First-principles data

When the reaction Hf(OtBu)4 → C16H35HfO4* + H* (by C-H scission; Hf(OtBu)4 = tetrakis(tert-butoxo)hafnium) on clean Cu(111) surface (lateral cell area: 1.48 nm²) is calculated with r2SCAN+rVV10 (remark: this method missed its lab check on barriers), the activation barrier relative to the adsorbed state is 1.27 eV and the TS energy relative to separated reactants is -0.35 eV.
When the reaction RuCpEt(CO)2 → Ru(C5H5)Et(CO)* + CO* (RuCpEt(CO)2 = dicarbonyl(cyclopentadienyl)(ethyl)ruthenium) on clean Mo(110) surface (lateral cell area: 1.12 nm²) is calculated with optB88-vdW//r2SCAN+rVV10 (remark: r2SCAN+rVV10 missed its lab check on barriers), the activation barrier relative to the adsorbed state is 0.13 eV and the TS energy relative to separated reactants is -3.56 eV.
When the reaction Ta(NMe2)5 → Ta(NMe2)4* + NMe2* (Ta(NMe2)5 = pentakis(dimethylamido)tantalum) on clean W(110) surface (lateral cell area: 1.13 nm²) is calculated with RPBE//r2SCAN+rVV10 (remark: r2SCAN+rVV10 missed its lab check on barriers; the adsorbed molecule has a nearly broken bond), the activation barrier relative to the adsorbed state is -0.05 eV.
When the reaction N-SiH2Cl* + NH2 → N-SiHCl* + NH3 (hydrogen abstraction by a radical; following N-H* + SiH2Cl2 → N-SiH2Cl* + HCl; the grafted Si is bonded to one NH of the surface) on β-Si3N4(0001) with 6.0 NH2 and 6.0 NH per nm² (1.50 nm² cell) is calculated with HSE06-D3(BJ)//r2SCAN+rVV10 (remark: not checked against measurements), the activation energy E$_{a}$ measured from the adsorbed state is 0.10 eV, the E$_{TS}$ relative to the separated reactants is -0.12 eV, the reverse energy barrier from the product state before desorption is 1.01 eV and the overall E$_{a}$ (max. rise from any state to a later state, incl. desorption) is 0.23 eV.
When the etch step *HfF4 + *O + HF(g) + HF(g) → *HfF4-F + *O-H + HF(g) (HF splitting its H-F bond over HfF4 and O, with a second HF as the proton's relay) on a-HfO$_{2}$ surface, F surface density 6.7 nm⁻² (seven-coordinate hafnium site, initial bond distances 1.96, 2.03, 2.03 Å to oxygen and 2.16, 2.18, 2.25, 2.43 Å to fluorine, 1.19 nm² cell) is calculated with r2SCAN+rVV10 (remark: not checked against measurements; a barrierless path may exist; a higher saddle may lie on the way; one patch of a glass that a learned potential made; one site of one small amorphous model; the saddle covers only a later part of the step; the saddle may be that of another motion; the surface is metastable, as it has a lower form), the activation energy referenced to the starting configuration of the path is 0.58 eV and the TS energy relative to separated reactants is -1.78 eV.
We ran ωB97M-V//r2SCAN+rVV10 on the reaction F* + aniline → NHPh* + HF on a-Al$_{2}$O$_{3}$ (F coverage: 7.2 nm⁻²) (lateral cell area: 1.11 nm²) (remark: r2SCAN+rVV10 missed its lab check on barriers; includes a rearrangement of the surface; one patch of a glass that a learned potential made; the slab has a lower form) and found that its activation barrier relative to the adsorbed state is 2.34 eV.
We ran HSE06-D3(BJ)//r2SCAN+rVV10 on the reaction C3H9OSi* + H* → C3H10OSi at a full inhibitor layer of (diethylamino)trimethylsilane (bound by SiMe3(NEt2) + H* → SiC3H9* + C4H11N; 2.8 per nm²) on a-SiO$_{2}$ (4.1 OH/nm²) (lateral cell area: 1.45 nm²) (remark: r2SCAN+rVV10 missed its lab check on layers' densities and losses; a lower path may exist; an unconfirmed saddle; one patch of a glass that a learned potential made; the slab has a lower form) and found that its ΔE‡ is 1.59 eV.
When the reaction P=O + H2O → P(OH)-OH of one molecule with one P=O bond in borophosphosilicate glass (Si$_{28}$B$_{6}$P$_{4}$O$_{75}$, B:P:Si = 3:2:14) (at one 1.45 Å bond chosen for a low-energy saddle point, where the P under attack has 4 O neighbours and the O of the double bond has 1 P) is calculated with PBE0-D3(BJ) on r2SCAN+rVV10 geometries (remark: barely checked against measurements; the glass is a bond-switching model; other bonds change too; probably about 0.2 eV too low, to judge by coupled cluster on molecules; the highest of 2 saddles; includes the molecule's move from another atom, where it may react more easily; a higher saddle may lie on the way), the E$_{act}$ with respect to the molecule's most favorable state next to the bond is 0.65 eV.
We ran RPBE//r2SCAN+rVV10 on the reaction SiH4(g) → SiH3* + H* (dissociative adsorption; SiH3 goes to the P atom and H to the Ga atom) at two bonded surface atoms (bare Ga and bare P) on clean GaP(110) (1.25 nm² cell) (remark: r2SCAN+rVV10 missed its lab check on barriers) and found that its activation energy E$_{a}$ measured from the adsorbed state is 1.26 eV, its E$_{TS}$ relative to the separated reactants is 1.38 eV, its E$_{a}$ (reverse) is 1.58 eV and its overall barrier E$_{b}$ (biggest climb from any state to a downstream state in the energy diagram) is 1.38 eV.
When the reaction Cl* + H* → HCl(g) (recombinative desorption) at the two atoms of one dimer (Ge-Cl and Ge-H) on otherwise H-covered Si(001)-2×1, with its top three layers of Ge (2.36 nm² slab cell) is calculated with HSE06-D3(BJ)//r2SCAN+rVV10 with a ωB97M-V cluster correction (remark: r2SCAN+rVV10 missed its lab check on barriers), the E$_{act}$ is 2.00 eV, the energy barrier of the reverse surface reaction, from adsorbed products is 0.19 eV and the effective energy barrier including the desorption step (largest climb from any state to any later state) is 2.14 eV.
When the reaction H* + H* → H2(g) (recombinative desorption) at two bonded surface atoms (Ga-H and N-H) on otherwise adsorbate-free GaN(10$\bar{1}$0) slab with an applied in-plane strain of −3.0% (1.24 nm² slab cell) is calculated with RPBE//r2SCAN+rVV10 (remark: r2SCAN+rVV10 missed its lab check on barriers), the E$_{act}$ is 2.49 eV and the energy barrier of the reverse surface reaction, from adsorbed products is 0.82 eV.
We ran r2SCAN+rVV10 on the reaction BH3 → BH2* + H* (dissociative adsorption) on Ir(111) clean surface (1.02 nm² slab cell) (remark: this method missed its lab check on barriers; no saddle was found; the barrier from the intact adsorbed state is unknown) and found that its reaction barrier referenced to the starting point of the path is 0.00 eV.